crystal & space group & case & functional & remark & surface energy [J/m²] \\
\hline
Hf4NiGa & P4/mcc & (110) surface & r2SCAN meta-GGA & - & 2.12 \\
paraguanajuatite (Bi$_2$Se$_3$) & - & (01-15) surface & r2SCAN+rVV10 & - & 0.44 \\
HfIrGe & Pnma & (100) surface & r2SCAN meta-GGA & - & 1.99 \\
IrTe2 & C2/m & (001) surface & r2SCAN meta-GGA & - & 0.65 \\
CaCu2SnSe4 & I-4 & (211) surface & r2SCAN meta-GGA & may be polar & 0.41 \\
Ge$_3$Te$_4$(10-14) slab & R-3m & - & r2SCAN meta-GGA & perhaps lowered by a distortion & 0.21 \\
Ta2V3Mn & R-3m & (20-25) surface, no spin & r2SCAN meta-GGA & - & 3.59 \\
CaCu$_{16}$Cd$_7$Si$_8$S$_{32}$(010) slab & Cm & - & r2SCAN meta-GGA & perhaps lowered by a distortion & 0.62 \\
CdSnP$_2$ chalcopyrite(100) slab & - & - & r2SCAN meta-GGA & - & 0.72 \\
NbMoN$_2$ (niobium molybdenum nitride) & Pmmn & (012) surface & r2SCAN meta-GGA & - & 1.65 \\
LuSc$_3$Mn$_4$Si$_4$ (lutetium scandium manganese silicide) & Pm & (001) surface & r2SCAN meta-GGA & - & 1.85 \\
La$_{17}$FeSn$_6$O$_{36}$ (lanthanum iron tin oxide) & P1 & (1-20) surface & r2SCAN meta-GGA & perhaps lowered by a distortion & 0.70 \\
Sr$_{16}$Ge$_{15}$SiO$_{48}$(100) slab & Fm-3m & - & r2SCAN meta-GGA & - & 1.21 \\
CO$_2$ phase I(302) slab & - & - & r2SCAN+rVV10 & - & 0.15 \\
stannite Cu$_2$ZnSnS$_4$(111) slab & - & - & r2SCAN+rVV10 & may be polar & 0.70 \\
AgPTe & Pnma & (100) surface & r2SCAN meta-GGA & - & 0.19 \\
intermetallic SrAg$_2$In$_2$(101) slab & Pnma & - & r2SCAN meta-GGA & - & 0.78 \\
Nd2CuIn3 & P3m1 & (0001) surface & r2SCAN meta-GGA & - & 1.12 \\
BaZn(CO$_3$)F$_2$(11-24) slab & P6$_3$/m & - & r2SCAN meta-GGA & - & 0.61 \\
Sr$_2$La$_8$Si$_5$CO$_{26}$(111) slab & P1 & - & r2SCAN meta-GGA & - & 1.09 \\
AlGe (aluminum germanide) & P-1 & (001) surface & r2SCAN meta-GGA & perhaps lowered by a distortion & 0.41 \\
Ti3Pd2 & P4/mmm & (105) surface & r2SCAN meta-GGA & - & 1.75 \\
intermetallic CrCoGa$_2$(110) slab & Fm-3m & - & r2SCAN meta-GGA & - & 1.24 \\
intermetallic TiFe$_5$(331) slab & F-43m & - & r2SCAN meta-GGA & - & 2.60 \\